Relaxed structures from a DFT study of interstitial O near the interface of orthorhombic Hf0.5Zr0.5O2(100) on amorphous SiO2

They can include metastable forms and reference structures, such as a clean host or a free molecule. Learned potentials proposed many of the starting structures, and made any amorphous part.

A periodic cell (Hf25O175Si37Zr25, charge -1, net moment 1 μB), relaxed in HSE06:
262
Lattice="11.3069 0 0 0.0483 11.343 0 0 0 25.8547" pbc="T T T"
O 9.687 7.969 0.03
O 11.204 10.232 0.06
O 6.743 1.042 0.166
O 2.881 5.982 0.176
O 4.949 7.628 0.247
O 9.312 1.855 0.257
O 0.343 6.767 0.33
O 7.263 8.83 0.26
O 4.912 4.129 0.397
O 2.452 10.91 0.382
Zr 2.407 1.818 0.964
Zr 9.108 4.105 0.953
Hf 1.091 4.956 0.966
Hf 3.557 9.29 1.09
Zr 11.29 8.576 1.222
Zr 4.647 5.82 1.318
Zr 6.834 10.675 1.292
Hf 10.454 0.588 1.442
Hf 5.91 2.767 1.358
Hf 8.223 7.384 1.416
O 8.787 10.732 1.75
O 4.239 1.605 1.78
O 10.902 3.689 1.836
O 6.588 6.197 1.876
O 1.854 8.447 1.897
O 7.681 3.313 2.42
O 2.008 3.395 2.43
O 5.315 10.074 2.41
O 0.926 1.077 2.454
O 8.882 5.598 2.587
O 9.9 7.916 2.576
O 6.469 1.01 2.742
O 3.193 5.575 2.663
O 4.145 7.907 2.674
O 11.019 10.22 2.7
O 0.697 6.135 2.935
O 5.286 4.045 2.985
O 7.483 8.685 2.96
O 3.012 10.732 3.02
O 9.782 1.619 3.095
Zr 4.59 0.498 3.625
Zr 0.248 2.838 3.621
Zr 2.414 7.316 3.635
Zr 7.055 5.109 3.66
Zr 9.264 9.68 3.745
Hf 7.944 1.8 4.027
Hf 3.423 4.07 4.022
Hf 10.3 6.287 4.031
Hf 5.648 8.58 3.977
Hf 1.254 10.869 3.991
O 3.511 1.986 4.452
O 10.337 4.234 4.513
O 5.831 6.525 4.47
O 1.255 8.788 4.509
O 8.107 11.095 4.531
O 0.508 1.272 5.011
O 7.294 3.55 5.046
O 5.064 10.334 5.024
O 2.753 5.808 5.121
O 9.569 8.086 5.068
O 1.674 3.545 5.208
O 8.473 5.816 5.224
O 6.197 1.279 5.333
O 3.95 8.069 5.27
O 10.722 10.366 5.284
O 9.174 2.02 5.746
O 4.687 4.259 5.699
O 0.191 6.531 5.709
O 6.972 8.815 5.662
O 2.481 11.086 5.701
Zr 2.295 1.798 6.285
Zr 9.101 4.075 6.309
Zr 4.566 6.339 6.295
Zr 0.074 8.625 6.295
Zr 6.849 10.874 6.3
Hf 10.354 0.623 6.625
Hf 8.125 7.424 6.615
Hf 3.635 9.675 6.625
Hf 5.846 2.87 6.659
Hf 1.36 5.128 6.659
O 6.42 6.247 7.108
O 1.913 8.56 7.14
O 4.13 1.737 7.171
O 10.938 3.989 7.153
O 8.671 10.83 7.184
O 0.81 1.144 7.565
O 5.394 10.228 7.639
O 7.615 3.43 7.7
O 3.137 5.663 7.686
O 9.9 7.952 7.656
O 8.763 5.693 7.848
O 1.997 3.391 7.886
O 4.252 7.974 7.865
O 11.034 10.224 7.852
O 6.509 1.156 7.969
O 0.749 6.257 8.336
O 7.52 8.578 8.318
O 9.755 1.751 8.416
O 5.239 3.966 8.396
O 3.055 10.829 8.362
Zr 0.186 2.88 8.938
Zr 6.925 5.218 8.913
Zr 2.492 7.419 8.907
Zr 9.241 9.736 8.906
Zr 4.716 0.658 8.969
Hf 10.217 6.397 9.215
Hf 1.231 10.826 9.207
Hf 7.912 1.91 9.332
Hf 3.413 4.045 9.346
Hf 5.689 8.69 9.277
O 5.683 6.599 9.673
O 1.2 8.749 9.671
O 10.253 4.334 9.807
O 3.543 2.002 9.978
O 8.289 11.271 9.975
O 0.706 1.25 10.054
O 9.596 8.153 10.246
O 5.147 10.46 10.216
O 2.737 5.824 10.256
O 7.306 3.691 10.384
O 8.386 5.988 10.41
O 10.72 10.384 10.407
O 1.557 3.572 10.508
O 3.875 8.207 10.548
O 6.175 1.444 10.597
O 6.962 8.916 10.923
O 4.655 4.313 11.044
O 11.322 6.502 11.031
O 9.164 2.187 11.132
O 2.267 10.859 11.131
Zr 8.998 4.309 11.491
Zr 4.431 6.421 11.457
Zr 0.121 8.633 11.465
Zr 2.151 1.657 11.563
Zr 6.674 10.934 11.648
Hf 9.868 0.333 11.768
Hf 1.229 5.151 11.931
Hf 8.213 7.587 11.855
Hf 5.882 3.042 12.11
O 6.365 6.404 12.159
O 1.8 8.281 12.326
Hf 3.31 9.553 12.344
O 0.325 1.408 12.525
O 10.81 3.956 12.505
O 8.385 10.798 12.541
O 2.977 5.875 12.828
O 3.506 0.975 12.938
O 9.899 8.154 12.908
O 2.072 3.316 13.009
O 8.764 5.828 12.996
O 10.947 10.319 13.002
O 6.124 1.237 13.101
O 5.162 10.382 13.093
O 7.395 3.879 13.188
O 4.599 7.762 13.192
O 9.369 1.946 13.358
Si 10.924 2.589 13.351
O 7.278 8.29 13.547
O 4.618 3.404 13.608
Si 6.082 7.26 13.574
Si 4.817 0.515 13.768
O 0.777 5.839 13.801
Si 10.325 9.246 14.048
Si 7.778 5.185 14.137
Si 3.14 3.483 14.249
O 2.694 9.855 14.232
Si 2.257 6.104 14.336
O 6.466 6.052 14.627
O 0.034 2.667 14.875
O 0.291 8.707 14.868
O 2.897 4.842 15.112
O 2.513 7.413 15.23
Si 1.866 8.903 15.217
O 9.192 9.566 15.158
O 4.795 0.687 15.394
O 2.876 2.343 15.394
O 8.662 4.985 15.479
O 0.385 0.265 16.032
Si 11.175 1.778 16.201
Si 4.097 1.857 16.314
O 9.586 1.67 16.525
O 5.068 3.153 16.537
O 9.52 7.324 16.482
Si 9.213 8.911 16.647
Si 9.395 5.736 16.724
O 1.773 9.504 16.746
O 10.784 4.963 17.045
Si 0.543 10.458 17.183
O 7.506 3.026 17.335
O 0.602 2.619 17.368
O 7.785 9.112 17.44
O 10.439 9.658 17.422
O 3.653 1.418 17.828
Si 8.747 2.144 17.815
Si 6.046 3.541 17.753
Si 11.091 3.788 18.129
O 8.628 5.539 18.12
O 6.102 5.113 18.172
O 0.828 11.296 18.544
O 8.193 0.858 18.608
O 9.75 3.058 18.709
Si 7.073 8.886 18.902
O 5.562 2.696 19.044
Si 7.337 5.78 19.018
O 5.459 9.021 19.185
Si 4.224 1.83 19.303
O 7.311 7.353 19.31
O 0.637 4.331 19.359
O 1.279 6.879 19.711
O 7.767 9.949 19.905
Si 8.453 0.039 19.968
Si 0.302 10.91 20.017
O 4.634 0.5 20.102
O 0.555 9.338 20.102
O 10.056 11.176 20.198
O 3.291 2.653 20.363
O 7.467 5.048 20.445
Si 1.156 5.418 20.394
O 3.086 8.699 20.422
Si 1.555 8.207 20.594
Si 4.69 8.774 20.612
O 2.625 5.071 20.929
O 0.986 0.406 21.165
O 7.945 0.924 21.198
O 5.074 4.339 21.222
Si 3.562 3.876 21.424
O 5.193 7.436 21.373
Si 4.663 0.153 21.686
Si 6.574 4.606 21.712
O 0.189 5.508 21.693
O 5.063 9.932 21.683
O 1.085 7.918 22.119
O 7.214 3.252 22.289
O 3.255 0.402 22.38
Si 7.222 1.654 22.409
O 5.728 1.056 22.495
Si 1.685 0.623 22.586
O 6.493 5.76 22.846
Si 0.462 6.607 22.858
Si 5.462 7.009 22.914
O 3.35 3.626 23.016
O 1.377 2.099 23.172
O 4.091 6.662 23.671
O 10.409 6.763 23.705
O 1.233 10.888 23.695
O 8.058 1.362 23.769
O 6.165 8.207 23.767
O 1.623 6.199 23.883
Si 2.493 2.824 24.142
Si 2.836 6.929 24.693
O 3.298 1.718 24.976
O 2.675 8.455 25.184
Si 7.928 1.876 25.275
Si 10.194 6.431 25.295
Si 5.877 8.659 25.275
Si 1.142 11.072 25.282
O 1.862 3.562 25.495
O 10.682 4.788 25.539
O 7.449 3.379 25.636
O 5.209 10.083 25.655
O 0.588 1.195 25.791
O 8.645 5.883 25.834

A periodic cell (Hf25O175Si37Zr25, charge -1, net moment 1 μB), relaxed in HSE06:
262
Lattice="11.3069 0 0 0.0483 11.343 0 0 0 25.8547" pbc="T T T"
O 9.687 7.986 0.029
O 11.204 10.247 0.054
O 6.747 1.054 0.157
O 2.881 5.992 0.194
O 4.948 7.636 0.247
O 9.316 1.872 0.258
O 0.338 6.778 0.338
O 7.263 8.838 0.253
O 4.915 4.141 0.393
O 2.454 10.919 0.379
Zr 2.411 1.832 0.96
Zr 9.11 4.12 0.95
Hf 1.087 4.965 0.958
Hf 3.56 9.301 1.089
Zr 11.295 8.593 1.218
Zr 4.654 5.828 1.322
Zr 6.838 10.687 1.281
Hf 10.459 0.603 1.438
Hf 5.916 2.781 1.353
Hf 8.228 7.4 1.416
O 8.791 10.745 1.742
O 4.245 1.619 1.772
O 10.903 3.703 1.833
O 6.593 6.213 1.876
O 1.856 8.461 1.898
O 0.933 1.093 2.447
O 7.686 3.329 2.417
O 2.013 3.415 2.424
O 5.322 10.09 2.403
O 8.887 5.614 2.587
O 9.907 7.932 2.574
O 6.476 1.025 2.732
O 3.212 5.594 2.679
O 4.148 7.928 2.675
O 11.024 10.236 2.694
O 0.706 6.145 2.937
O 5.293 4.058 2.98
O 7.488 8.702 2.956
O 3.019 10.746 3.012
O 9.788 1.634 3.09
Zr 4.598 0.514 3.617
Zr 0.255 2.855 3.617
Zr 2.419 7.33 3.636
Zr 7.061 5.127 3.66
Zr 9.27 9.697 3.74
Hf 7.949 1.819 4.019
Hf 3.43 4.087 4.027
Hf 10.307 6.304 4.028
Hf 5.654 8.597 3.974
Hf 1.262 10.884 3.983
O 3.516 2.002 4.443
O 10.345 4.251 4.51
O 5.84 6.544 4.47
O 1.261 8.805 4.508
O 8.113 11.114 4.522
O 0.514 1.288 5
O 7.301 3.569 5.044
O 5.07 10.351 5.018
O 2.756 5.827 5.129
O 9.574 8.104 5.065
O 1.682 3.561 5.211
O 8.481 5.834 5.225
O 6.2 1.3 5.32
O 3.959 8.085 5.271
O 10.729 10.381 5.276
O 9.179 2.041 5.736
O 4.696 4.28 5.695
O 0.196 6.55 5.708
O 6.979 8.834 5.66
O 2.492 11.105 5.689
Zr 2.305 1.812 6.278
Zr 9.108 4.094 6.306
Zr 4.576 6.357 6.298
Zr 0.073 8.643 6.291
Zr 6.857 10.898 6.291
Hf 10.358 0.642 6.611
Hf 8.128 7.444 6.615
Hf 3.647 9.694 6.618
Hf 5.86 2.89 6.655
Hf 1.366 5.149 6.661
O 6.427 6.266 7.109
O 1.917 8.593 7.137
O 4.136 1.765 7.164
O 10.946 4.007 7.15
O 8.676 10.851 7.171
O 0.819 1.154 7.546
O 5.405 10.248 7.635
O 7.63 3.448 7.698
O 3.146 5.684 7.69
O 9.902 7.971 7.653
O 11.024 10.244 7.845
O 6.516 1.178 7.948
O 1.998 3.413 7.9
O 8.769 5.712 7.851
O 4.258 8 7.867
O 0.756 6.285 8.332
O 7.526 8.596 8.32
O 3.065 10.857 8.348
O 9.778 1.768 8.396
O 5.253 3.99 8.388
Zr 4.743 0.669 8.949
Zr 0.192 2.904 8.935
Zr 6.936 5.233 8.921
Zr 2.492 7.458 8.901
Zr 9.232 9.774 8.916
Hf 10.217 6.438 9.207
Hf 1.228 10.845 9.168
Hf 7.937 1.921 9.329
Hf 3.426 4.077 9.34
Hf 5.7 8.714 9.284
O 5.701 6.629 9.676
O 1.183 8.782 9.654
O 10.304 4.371 9.811
O 8.23 11.266 9.938
O 0.764 1.282 10.022
O 3.598 2.023 9.982
O 2.737 5.864 10.248
O 9.599 8.192 10.248
O 5.156 10.486 10.219
O 7.317 3.705 10.382
O 8.42 5.986 10.418
O 10.712 10.463 10.424
O 3.886 8.241 10.544
O 6.192 1.471 10.592
O 1.632 3.585 10.555
O 6.982 8.933 10.942
O 4.679 4.363 11.015
O 0.029 6.573 11.011
O 9.187 2.192 11.067
O 2.262 10.859 11.084
Zr 2.202 1.606 11.515
Zr 9.034 4.275 11.495
Zr 4.435 6.457 11.452
Zr 0.126 8.703 11.462
Zr 6.705 10.956 11.643
Hf 9.919 0.42 11.845
Hf 1.215 5.227 11.867
Hf 8.223 7.574 11.855
Hf 5.859 3.05 12.065
O 6.37 6.411 12.153
O 1.817 8.315 12.301
O 10.886 3.982 12.432
Hf 3.322 9.605 12.362
O 0.416 1.363 12.509
O 8.395 10.923 12.581
O 2.992 5.817 12.822
O 3.457 0.801 12.943
O 9.908 8.154 12.901
O 8.761 5.788 12.999
O 10.953 10.314 13.031
O 6.073 1.257 13.082
O 5.221 10.349 13.11
O 1.814 3.22 13.164
O 7.341 3.855 13.199
O 4.601 7.757 13.195
O 9.621 2.095 13.391
Si 11.297 2.691 13.354
O 4.413 3.3 13.47
Si 6.088 7.255 13.574
O 7.299 8.27 13.558
Si 4.82 0.475 13.77
O 0.78 5.861 13.765
Si 7.761 5.157 14.134
Si 10.34 9.222 14.062
Si 3.034 3.42 14.288
Si 2.26 6.076 14.317
O 2.712 9.824 14.258
O 6.449 6.032 14.618
O 0.086 2.645 14.946
O 0.308 8.667 14.868
O 2.845 4.796 15.117
O 2.534 7.372 15.223
Si 1.881 8.86 15.225
O 9.21 9.54 15.175
O 4.803 0.67 15.392
O 2.849 2.283 15.436
O 8.636 4.966 15.484
O 0.384 0.225 16.063
Si 11.166 1.736 16.237
Si 4.102 1.821 16.326
O 9.573 1.624 16.542
O 5.047 3.142 16.518
O 9.53 7.292 16.482
Si 9.386 5.704 16.723
Si 9.226 8.879 16.661
O 1.785 9.45 16.756
O 10.764 4.909 17.04
Si 0.562 10.409 17.2
O 7.487 3.011 17.296
O 0.57 2.56 17.439
O 10.456 9.612 17.442
O 7.797 9.086 17.452
Si 6.036 3.54 17.729
O 3.678 1.38 17.84
Si 8.711 2.12 17.807
O 6.099 5.111 18.147
O 8.625 5.528 18.126
Si 11.052 3.752 18.152
O 8.12 0.852 18.606
O 0.882 11.227 18.563
O 9.697 3.037 18.719
Si 7.074 8.872 18.911
O 5.559 2.709 19.03
Si 7.327 5.767 19.013
O 5.459 9.02 19.191
Si 4.241 1.822 19.309
O 7.296 7.337 19.32
O 0.579 4.326 19.38
O 1.244 6.877 19.72
O 7.774 9.932 19.914
Si 8.435 0.037 19.958
Si 0.294 10.899 20.025
O 4.679 0.509 20.119
O 10.051 11.213 20.128
O 0.505 9.325 20.177
O 3.289 2.641 20.355
O 7.451 5.027 20.436
Si 1.127 5.412 20.399
O 3.067 8.699 20.392
Si 1.542 8.2 20.606
Si 4.67 8.768 20.607
O 2.604 5.058 20.906
O 0.959 0.412 21.172
O 7.945 0.907 21.206
O 5.056 4.343 21.208
Si 3.547 3.872 21.411
O 5.163 7.429 21.372
Si 4.664 0.147 21.699
Si 6.556 4.596 21.703
O 0.182 5.501 21.714
O 5.029 9.92 21.689
O 1.13 7.892 22.143
O 7.184 3.238 22.281
O 3.247 0.422 22.362
Si 7.222 1.641 22.415
O 5.738 1.02 22.528
Si 1.677 0.633 22.583
O 6.481 5.754 22.835
Si 0.471 6.597 22.876
Si 5.449 7.004 22.911
O 3.34 3.63 23.004
O 1.366 2.107 23.17
O 4.084 6.654 23.679
O 10.414 6.781 23.71
O 1.238 10.894 23.693
O 8.076 1.374 23.768
O 6.158 8.201 23.762
O 1.619 6.177 23.912
Si 2.486 2.832 24.135
Si 2.833 6.928 24.704
O 3.294 1.726 24.968
O 2.67 8.457 25.185
Si 7.935 1.89 25.272
Si 10.192 6.446 25.297
Si 5.875 8.664 25.27
Si 1.145 11.084 25.279
O 1.861 3.571 25.489
O 10.68 4.801 25.533
O 7.453 3.392 25.631
O 5.208 10.089 25.646
O 0.591 1.207 25.786
O 8.645 5.898 25.834

A periodic cell (Hf25O175Si37Zr25, charge -2), relaxed in HSE06:
262
Lattice="11.3069 0 0 0.0483 11.343 0 0 0 25.8547" pbc="T T T"
O 9.679 7.973 0.034
O 6.733 1.044 0.15
O 11.201 10.228 0.051
O 9.305 1.855 0.248
O 2.877 5.987 0.179
O 0.339 6.773 0.33
O 4.942 7.628 0.254
O 7.255 8.833 0.262
O 4.908 4.139 0.384
O 2.445 10.916 0.384
Zr 2.394 1.82 0.97
Zr 9.099 4.111 0.952
Hf 1.086 4.963 0.976
Hf 3.551 9.306 1.118
Zr 11.283 8.58 1.229
Hf 5.897 2.773 1.348
Zr 4.639 5.82 1.328
Zr 6.825 10.685 1.292
Hf 10.444 0.587 1.439
Hf 8.214 7.386 1.421
O 8.778 10.732 1.736
O 4.229 1.611 1.773
O 10.892 3.691 1.827
O 6.581 6.197 1.871
O 1.846 8.448 1.896
O 0.917 1.075 2.447
O 7.667 3.316 2.408
O 1.992 3.396 2.422
O 5.31 10.072 2.411
O 8.872 5.599 2.582
O 9.891 7.917 2.579
O 6.457 1.013 2.719
O 3.171 5.573 2.659
O 4.132 7.906 2.682
O 11.006 10.222 2.693
O 0.681 6.133 2.929
O 5.269 4.053 2.969
O 7.474 8.678 2.961
O 3.005 10.725 3.005
O 9.768 1.622 3.078
Zr 4.589 0.502 3.63
Zr 0.232 2.838 3.621
Zr 2.403 7.315 3.647
Zr 7.044 5.112 3.664
Zr 9.253 9.678 3.753
Hf 7.929 1.802 4.018
Hf 3.407 4.07 4.024
Hf 10.286 6.289 4.037
Hf 5.64 8.578 3.989
Hf 1.247 10.863 3.989
O 3.488 1.984 4.432
O 10.322 4.233 4.501
O 5.817 6.52 4.463
O 1.245 8.786 4.503
O 8.083 11.096 4.507
O 0.491 1.269 5
O 7.274 3.549 5.036
O 5.044 10.332 5.02
O 2.735 5.807 5.117
O 9.552 8.086 5.071
O 1.656 3.545 5.199
O 8.461 5.813 5.222
O 6.165 1.282 5.291
O 3.941 8.062 5.278
O 10.715 10.358 5.27
O 9.156 2.018 5.717
O 4.667 4.258 5.686
O 0.176 6.531 5.704
O 6.956 8.809 5.661
O 2.467 11.082 5.689
Zr 2.273 1.798 6.285
Zr 9.084 4.071 6.312
Zr 4.549 6.332 6.309
Zr 0.051 8.627 6.31
Zr 6.825 10.882 6.299
Hf 10.335 0.62 6.617
Hf 8.11 7.426 6.631
Hf 3.608 9.669 6.637
Hf 5.828 2.864 6.653
Hf 1.34 5.128 6.665
O 4.102 1.737 7.147
O 10.919 3.987 7.14
O 6.404 6.243 7.104
O 1.891 8.546 7.135
O 8.662 10.803 7.137
O 0.799 1.139 7.559
O 5.375 10.212 7.628
O 7.6 3.422 7.689
O 3.116 5.66 7.679
O 9.889 7.948 7.662
O 8.751 5.687 7.848
O 11.02 10.231 7.849
O 6.466 1.15 7.901
O 1.972 3.391 7.878
O 4.221 7.966 7.882
O 9.739 1.729 8.347
O 0.731 6.257 8.335
O 7.501 8.551 8.324
O 5.223 3.966 8.378
O 3.022 10.823 8.354
Zr 0.168 2.866 8.94
Zr 6.919 5.204 8.921
Zr 2.46 7.416 8.927
Zr 9.219 9.763 8.926
Zr 4.699 0.649 8.955
Hf 10.202 6.404 9.236
Hf 1.195 10.847 9.227
Hf 7.906 1.876 9.309
Hf 3.397 4.04 9.344
Hf 5.678 8.669 9.28
O 5.667 6.579 9.672
O 1.169 8.768 9.673
O 10.268 4.336 9.804
O 8.083 11.194 9.825
O 3.522 2 9.932
O 0.713 1.274 10.064
O 2.735 5.82 10.243
O 5.108 10.439 10.197
O 9.572 8.166 10.256
O 7.278 3.68 10.381
O 8.393 5.957 10.414
O 10.662 10.46 10.428
O 1.544 3.584 10.5
O 6.128 1.441 10.56
O 3.851 8.19 10.572
O 6.904 8.858 10.948
O 9.146 2.13 10.95
O 4.635 4.288 11.044
O 11.314 6.513 11.033
O 2.266 10.865 11.138
Zr 9.014 4.223 11.473
Zr 4.423 6.396 11.465
Zr 0.075 8.693 11.462
Zr 2.162 1.69 11.575
Zr 6.656 10.915 11.594
Hf 8.206 7.552 11.864
Hf 9.867 0.452 11.966
Hf 1.18 5.133 11.953
Hf 5.902 3.027 12.093
O 6.363 6.342 12.162
O 1.748 8.315 12.335
Hf 3.286 9.54 12.323
O 10.796 3.887 12.539
O 8.371 10.734 12.453
O 0.429 1.435 12.594
O 2.92 5.923 12.803
O 3.55 1.028 12.925
O 9.896 8.137 12.918
O 2.174 3.369 12.969
O 8.779 5.787 12.976
O 10.956 10.299 13.029
O 6.155 1.212 13.071
O 5.143 10.369 13.07
O 7.456 3.81 13.181
O 4.611 7.703 13.221
O 9.51 1.756 13.517
Si 10.899 2.533 13.463
O 4.699 3.441 13.628
Si 6.09 7.184 13.586
O 7.285 8.218 13.571
Si 4.842 0.507 13.744
O 0.76 5.81 13.839
Si 7.82 5.129 14.124
Si 10.325 9.223 14.059
Si 3.206 3.515 14.23
O 2.693 9.859 14.23
Si 2.248 6.114 14.333
O 6.493 5.969 14.627
O 0.189 2.761 14.926
O 0.282 8.702 14.904
O 2.956 4.877 15.089
O 2.5 7.42 15.236
Si 1.863 8.913 15.218
O 9.18 9.55 15.158
O 4.827 0.686 15.375
O 2.935 2.377 15.379
O 8.712 4.974 15.476
O 0.419 0.305 16.041
Si 11.244 1.834 16.207
Si 4.143 1.863 16.292
O 9.654 1.74 16.541
O 5.127 3.146 16.537
O 9.543 7.325 16.503
Si 9.225 8.912 16.648
Si 9.422 5.732 16.726
O 1.777 9.523 16.749
O 10.81 4.971 17.08
Si 0.549 10.485 17.175
O 0.658 2.631 17.424
O 7.551 3.042 17.374
O 7.795 9.11 17.445
O 10.441 9.686 17.415
O 3.683 1.43 17.81
Si 8.804 2.166 17.83
Si 6.082 3.541 17.766
O 8.638 5.544 18.117
Si 11.129 3.796 18.161
O 6.115 5.113 18.19
O 8.256 0.858 18.597
O 0.823 11.31 18.55
O 9.788 3.073 18.755
Si 7.086 8.891 18.904
Si 7.355 5.787 19.022
O 5.586 2.692 19.052
O 5.472 9.025 19.191
Si 4.236 1.839 19.291
O 7.325 7.36 19.32
O 0.673 4.347 19.388
O 1.317 6.894 19.728
O 7.776 9.962 19.903
Si 8.473 0.047 19.967
Si 0.311 10.917 20.023
O 4.622 0.503 20.094
O 0.57 9.345 20.101
O 10.067 11.167 20.243
O 3.308 2.67 20.354
Si 1.185 5.437 20.416
O 3.102 8.729 20.444
O 7.488 5.063 20.455
Si 1.573 8.226 20.608
Si 4.707 8.789 20.621
O 2.65 5.087 20.959
O 1.007 0.413 21.164
O 7.943 0.945 21.18
O 5.096 4.341 21.227
Si 3.583 3.879 21.431
O 5.199 7.448 21.382
Si 4.67 0.168 21.68
Si 6.593 4.619 21.718
O 0.202 5.532 21.701
O 5.094 9.952 21.684
O 1.091 7.942 22.131
O 7.239 3.269 22.296
O 3.266 0.402 22.386
Si 7.231 1.669 22.4
O 5.73 1.088 22.476
Si 1.696 0.63 22.59
O 6.501 5.773 22.851
Si 0.467 6.629 22.87
Si 5.463 7.017 22.923
O 3.37 3.619 23.02
O 1.386 2.108 23.167
O 4.092 6.663 23.676
O 10.41 6.78 23.709
O 1.236 10.894 23.692
O 8.059 1.36 23.76
O 6.158 8.218 23.775
O 1.628 6.214 23.887
Si 2.499 2.829 24.148
Si 2.84 6.941 24.705
O 3.296 1.717 24.979
O 2.679 8.467 25.186
Si 7.923 1.878 25.268
Si 10.19 6.437 25.299
Si 5.865 8.663 25.287
Si 1.138 11.073 25.282
O 1.861 3.567 25.493
O 10.678 4.796 25.536
O 7.445 3.382 25.622
O 5.198 10.088 25.662
O 0.579 1.196 25.782
O 8.638 5.887 25.829
